Calculated properties

crystal	symmetry	system	method	remark	result
Ga1 In1 O4 Zn1	P2/m, #10	lithium-gallium pair (LiZn–GaZn), Ga and Zn ordered in rows, charge +1, spin 1/2, about C1 symmetry, nucleus: Li with 4 O at 1.92 to 2.03 Å, part of the defect, 2.01 Å from the atom with the most spin	r²SCAN on HSE06 geometries	-	isotropic hyperfine constant a(⁷Li) -2.80 MHz; ⁷Li dipolar hyperfine coupling T (A∥ = a_iso + 2T) 2.21 MHz; ⁷Li quadrupolar coupling constant CQ -0.12 MHz; integrated spin magnetization in the atom's Voronoi volume -0.005 electrons
α-cristobalite SiO₂(101) slab bearing 4.9 single silanols (≡Si-OH) per square nanometer of surface	-	band of the Si-O stretch of O bonded to Hf and Si (mixed with the Hf-O stretch of O bonded to Hf and Si; one mode per cell) at the reacting site before the step Hf-O-H* + Hf(NMe2)4 → Hf-O-Hf(NMe2)3* + HNMe2 (earlier: HfCl4 binds at O-H and loses Cl as HCl, then H2O replaces the grafted group's Cl with OH, releasing HCl (three times)), 1.6 nm² surface cell	rev-vdW-DF2	-	d_avg of the bonds involved in the stretching mode 1.621 Å
2D α-In₂Se₃-like GaInSe₂Te with the bottom-to-top atomic sequence Se-Ga-Te-In-Se	-	polar form = the one with the fourfold metal at the bottom, this one polar too but AbBaC-stacked, with the cell kept at the polar form's	r²SCAN+rVV10	not checked against measurements; rough, as the gap is nearly or fully closed; the gap closes away from the polar form, so it's sensitive to the k-mesh	ΔE relative to the polar phase -3.52 meV per 5-atom cell
a-GaZnO (Ga:Zn = 5:1)	-	O atom (bonded to 2 Ga and 1 Zn at 1.81 to 1.96 Å), pristine, quenched model 5	r²SCAN	such values missed their lab check; a learned potential made the glass	¹⁷O quadrupolar coupling constant C_Q 4.80 MHz; EFG asymmetry parameter η 0.76
β-Ga₂O₃	C2/m, #12	chlorine-calcium pair (ClO–CaGa), charge +2, spin 1, on the Ga site with 4 O at a mean 1.84 Å and the O site with 3 Ga at a mean 1.91 Å, about C1 symmetry, nucleus: Cl with 2 Ga at 2.36 Å and 1 Ca at 2.60 Å, part of the defect, 3.13 Å from the atom with the most spin	r²SCAN on HSE06 geometries	-	CQ(³⁵Cl) 14.3 MHz; integrated spin magnetization in the atom's Voronoi volume 0.009 electrons
hexagonal La₂O₃	-	oxygen-zirconium pair (Oᵢ–Zr_{La}), charge 0, spin 1/2, about Cs symmetry, nucleus: La with 7 O at 2.33 to 2.91 Å, 5.29 Å from the atom with the most spin	HSE06	this charge is never the stable one; the isotropic part lacks core polarization	eigenvalue of the ¹³⁹La hyperfine interaction tensor with the smallest absolute value -4.86 MHz; principal ¹³⁹La hyperfine coupling of second-largest magnitude -6.05 MHz; principal ¹³⁹La hyperfine coupling of largest magnitude -6.24 MHz
WO3	P21/c	Er on W's site	r²SCAN	this charge state isn't settled	Q_Bader(Er), q = +1 2.28 e; Q_Bader(Er), q = 0 2.25 e; Q_Bader(Er), q = -3 2.26 e
monoclinic HfO2	P21/c	Si on Hf's site next to Zr on Hf's site, charge -1, spin 1/2, about C1 symmetry, nucleus: Si with 3 O at 1.67 to 1.70 Å, part of the defect and with the most spin	PBEsol on HSE06 geometries	-	integrated spin magnetization in the atom's Voronoi volume 0.562 electrons
4H-SiC	P6₃mc, #186	magnesium-fluorine pair (MgSi–FC), 4H polytype, charge +1, on the Si site with 4 C at 1.88 to 1.89 Å and the C site with 4 Si at 1.88 to 1.90 Å, atom: F with 3 Si at 1.88 to 2.31 Å and 1 Mg at 2.06 Å, part of the defect	r²SCAN ΔSCF	such values missed their lab check, which had only other elements	ΔEB(F 1s) relative to F_C (q = +1) 0.42 eV; initial-state F 1s binding-energy shift with respect to the F_C defect with charge +1 0.66 eV; F 1s XPS shift due to final-state effects (referenced to fluorine substituting for carbon in the +1 charge state) -0.24 eV
(101̄0)-oriented AlN functionalized with a single NH₂ at every surface Al site and a single H at every surface N site	-	reaction N-AlCl2* + NH3 + NH3 → N-AlCl(NH2)* + NH3·HCl (co-reactant's ligand exchange; following N-H* + AlCl3 → N-AlCl2* + HCl; the grafted Al is bonded to one N and two NH2 of the surface), cell area 0.93 nm²	RPBE//r²SCAN+rVV10	r2SCAN+rVV10 missed its lab check on barriers	energy barrier, largest rise from a minimum to a saddle point 0.89 eV; transition-state energy relative to the separated reactants 0.84 eV; reverse activation barrier, highest minimum-to-saddle-point rise 0.80 eV
alpha-Ge	-	fluorine-vacancy pair (Fᵢ–Vac_{Ge}), spin state with total moment 2 μB for defect charge -1 and 1 μB for defect charge -2	r²SCAN + one-dimensional multiphonon theory with HSE06 coupling	the spin is unsure; a lower electronic state was found; from an extrapolated curve; such values missed their lab check badly, and real capture can be far faster	direct non-radiative multiphonon capture cross-section for electrons at 300 K, defect initially in charge state -1 1.2e-15 cm²
In-Ga-Zn oxide (amorphous, 2:1:2 metal atomic ratio)	-	Zn atom (bonded to 4 O; 2.67 Å from the defect) at an O vacancy holding two H (charge +2; as one H on metal and a hydroxyl; the missing O was bonded to 2 In and 1 Zn; nearest metals In at 1.8 Å, Zn at 2.5 Å, Zn at 2.7 Å, In at 2.8 Å and Zn at 3.2 Å)	r²SCAN	such values missed their lab check; a learned potential made the glass; the structure isn't a minimum in HSE06; includes a lasting rearrangement of the glass	electric quadrupole interaction constant C_Q(⁶⁷Zn) -18.4 MHz; EFG asymmetry parameter η 0.62
fluorinated anatase TiO2(101), with 5.2 terminal F and 5.2 bridging F per nm²	-	etch step *TiF + *O + HF(g) + H2O(g) → *TiF-F + *O-H + H2O(g), where F is shared with Ti (HF splitting its H-F bond over TiF and O, with H2O as the proton's relay), at a site with one Ti that starts bonded to O at 1.86, O at 1.93, O at 1.93, O at 1.96, O at 2.00 and F at 1.98 Å, 1.16 nm² cell	r²SCAN+rVV10	not checked against measurements	E_coads (both molecules before reaction, negative when bound) -0.78 eV; ΔE (separated reactants → separated products) 0.39 eV
Si(111), with one F on each top Si atom	-	etch step (*Si)SiF3 + Br(g) → *Si• + SiBrF3(g) (Br• breaking the last Si-Si back bond; once the site has reacted with 2 F2), 1.15 nm² cell	transition-state theory on rev-vdW-DF2//r²SCAN+rVV10	r2SCAN+rVV10 missed its lab check on barriers; an adsorbed atom starts beneath the surface; semilocal DFT tends to lower or remove radicals' barriers; without the halogen atom's spin-orbit coupling	log10 of the reaction rate per free site (s⁻¹) from the gas at 1 Torr and 25 °C 3.0; log10 of the reaction rate per free site (s⁻¹) from the gas at 1 Torr and 250 °C 3.4; log10 of the reaction rate per free site (s⁻¹) from the gas at 1 Torr and 600 °C 3.7
amorphous ZrF4	-	reaction Zr(hfac)3* + F* → Zr vacancy + ZrF(hfac)3(g) at a top Zr atom (originally bonded to 6 F), 1.39 nm² cell	rev-vdW-DF2//r²SCAN+rVV10	not checked against measurements; a state may be metastable; crowded by its periodic images; one site of one small amorphous model	desorption energy of the volatile etch product 1.61 eV
Ir	Fm3̄m, #225	decohesion at a (111) layer of germanium atoms substituting for iridium, 3.91 Ge atoms/nm² (1 per 4 primitive surface cells), charge-neutral supercell, cleaved between atomic layers 2.22 Å apart	r²SCAN	not checked against measurements	relaxed cleavage energy (sum over both faces) 4.34 J/m^2
missing O atom near the interface of noncrystalline SiO₂ with the β-Ga₂O₃(2̄01) surface	-	site with 4 Ga nearest neighbours, 3.0 Å into β-Ga₂O₃ from interface 2	HSE06	one site in one model; a metastable level; includes a wider rearrangement of the stack; not converged with the cell's size; this method missed its lab check; includes rebonding	vertical level above valence band of β-Ga2O3 (charge +1 to +2) 1.79 eV; reorganization energy in the final charge state, q = +1 → +2 2.25 eV; mass-weighted structural difference between the equilibrium geometries in charge states +2 and +1 25.3 amu^½ Å
surface reaction MoCl₅_ad → MoCl₄_ad + Cl_ad on Si-terminated MoSi₂(112) (tetragonal phase) in the presence of 19.4 coadsorbed Mo per nm²	-	supercell area of 1.24 nm²	rev-vdW-DF2	this method missed its lab check on clean surfaces' barriers; an adsorbed state may be short-lived; it may split as it lands; the surface itself rearranges; the layer rearranges into a lower form than its reference; the saddle has no imaginary mode on a rigid slab; further bonds break past the saddle	reverse barrier referenced to the products adsorbed separately 1.92 eV
gas-phase reaction Mo(N(CH3)2)4 + cyclo[OSiH2OSiH2] → Mo(OSiH2OSiH2N(CH3)2)(N(CH3)2)3	-	second reactant: a molecular model of a siloxane ring of two Si; surface modeled: silica	PBE0-D3(BJ)//ωB97X-D3(BJ)	not checked against measurements; part of the path wasn't followed, so the barrier may be higher	H(TS) − ΣH(isolated starting reactants) at 298 K for step 2 of 2 on the singlet path -61.0 kJ mol⁻¹
Ru(0001)-(2×2)-O (hcp hollow, 1/4 ML)	-	band of the antisymmetric C-H stretch of CH3 bonded to Ru (2 modes per cell) at the reacting site after the step InMe3 → InMe2* + Me*, 1.0 nm² surface cell	PBEsol	another conformer than in r2SCAN+rVV10; the product may have lower forms	d_avg of the bonds involved in the stretching mode 1.108 Å
fluorine-on-oxygen substitutional defect in amorphous indium-gallium-zinc oxide (In:Ga:Zn molar ratio of 2:1:1)	-	site mean	HISS	a learned potential made the glass; not checked against measurements; a lower hop is often missed; one hop doesn't show how mobile it is	minimum Ea for a single F hop (q = +1) 2.04 eV
N5 Ta4	I4/m, #87	F at a vacancy trap on the N sublattice, energetically preferred site on the N sublattice	RPBE on rescaled r²SCAN geometries	not checked against measurements; includes the vacancy's move to another kind of site	log₁₀(N_vac/N_host) for a trapped F fraction of 0.5 at T = 100 °C -43.1; log₁₀(N_vac/N_host) for a trapped F fraction of 0.5 at T = 400 °C -23.8; log₁₀(N_vac/N_host) for a trapped F fraction of 0.5 at T = 800 °C -14.9
amorphous Ga-Zn oxide (Ga:Zn = 1:1)	-	O atom (neighbours Ga at 1.83 Å (which has 4 O), Ga at 1.84 Å (4 O), Zn at 1.95 Å (4 O), Zn at 2.33 Å (5 O)), defect-free, quenched sample 6, 1 eV broadening, energy scale calibrated to ZnO's measured peak	r²SCAN with half a core hole	not checked against measurements; a learned potential made the glass	absolute height of the 1st of 2 peaks in the oxygen K-edge absorption spectrum 1.19 Mb; O K-edge XAS intensity at the top of peak 2 of 2 (as a cross section) 0.78 Mb
Ca diffusion along the Σ11 (113)[1-10] symmetric tilt grain boundary in fcc Rh	-	-	RPBE	the same calculation in r2SCAN missed its lab check	solute segregation energy from the preferred site in bulk rhodium (negative for binding) -0.67 eV
fluorinated α-Al₂O₃(0001) with 15.3 F/nm²	-	ligand transfer F* + GaCl3 → Cl* + GaFCl2, which hands Cl to a top Al atom (originally bonded to 3 O and 3 F), 1.37 nm² supercell	ωB97M-V//r²SCAN+rVV10	not checked against measurements; a surface atom is also pulled from its site; the product has a lower form	ΔE_rxn (separated reactants → separated products) 3.11 eV; desorption energy (E_des) of the gas-phase product 1.59 eV
clean GaP(110)	-	reaction GaCl3(g) → GaCl2* + Cl* (dissociative adsorption; GaCl2 goes to the P atom and Cl to the Ga atom) at two bonded surface atoms (bare Ga and bare P), 1.25 nm² cell	r²SCAN+rVV10	-	TS bond length of the new Ga-P bond 2.26 Å; TS bond length of the new Cl-Ga bond 2.22 Å; TS bond length of the scissile Ga-Cl bond 3.34 Å
a-InGaO (In:Ga = 1:5)	-	O atom (bonded to 1 In and 2 Ga; 4.00 Å from the defect) at an O vacancy holding one H (charge +1; as H on metal; the missing O was bonded to 3 Ga; nearest metals Ga at 2.0 Å, Ga at 2.1 Å, Ga at 2.2 Å, In at 3.5 Å and In at 3.7 Å)	r²SCAN	not checked against measurements; a learned potential made the glass; without the cell's charged background, about 0.2 eV higher per unit of positive charge; with the core hole its sign may differ	O 1s binding energy shift in the initial-state approximation, relative to the O mean in the pristine film -0.28 eV; defect-induced initial-state shift in the O 1s binding energy of the same atom -0.07 eV
a-InGaO (In:Ga = 2:1)	-	O atom (bonded to 2 In and 2 Ga; to 2 In and 1 Ga without the defect; 3.33 Å from the defect) at interstitial H (charge -1; as H on metal; nearest metals In at 1.7 Å, Ga at 2.6 Å, In at 2.8 Å, In at 3.0 Å and In at 3.4 Å)	r²SCAN	not checked against measurements; a learned potential made the glass; usually not the lowest form at this charge; includes a lasting rearrangement of the glass; without the cell's charged background, about 0.2 eV higher per unit of positive charge; with the core hole its sign may differ	O 1s binding energy shift in the initial-state approximation, relative to the O mean in the pristine film -0.07 eV; defect-induced initial-state shift in the O 1s binding energy of the same atom 0.21 eV
the gas-phase reaction Y(OMe)3 → Y(OMe)2 + OMe	-	-	PBE0-D3(BJ)	not checked against measurements	ΔS_rxn at 298 K and 1 bar 154 J/(mol K)
rhombohedral Bi₂Te₃	R3̄m, #166	ruthenium at an interstitial site (Ruᵢ)	DD-RSH-CAM	a lower state may be missing; this method missed its lab check	lower end of the stable charge-state range 0.00 e
Zn-substituted SiGe (F-43m, 1.56% Zn occupancy on the Ge site, 3.7×10²⁰ cm⁻³)	-	ordered alloy, neutral dopants in a periodic supercell, undoped r2SCAN lattice parameters, without SOC	TASK on r²SCAN geometries	not checked against measurements	spectral weight retained by the unfolded band at EF 53 %; Zn band character at EF 9.1 %; fraction of the band on the replaced host atom prior to doping, at the Fermi surface 1.0 %
CH₄ adsorbate on a bare m-ZrO₂(001) slab	-	molecular adsorbate, areal density 0.93 nm⁻²	r²SCAN+rVV10	the surface is metastable, as it has a lower form	energy cost of deforming the surface to its adsorbed geometry 0.03 eV; distortion energy of the adsorbate, E_dist,ads 0.02 eV; interaction energy (E_int) of the distorted fragments, adsorbate and surface -0.32 eV; nonlocal vdW term of the adsorption energy -0.14 eV; ΔZPE_ads 0.04 eV; ω_max of the adsorbate (harmonic) 3157 cm⁻¹